Simulation summary

Crystal, Symmetry, System, Functional, Electronic density of states near the Fermi level (within about 0.4 eV) [states/eV per atom]
V5RuGa2, P-4m2, "neutral O interstitial, 32-atom cell", HSE, 0.544
Pd3Te2, Cmcm, "Pt(Pd) (9-fold site), 16.7% Pt doping", GGA-PBEsol, 0.509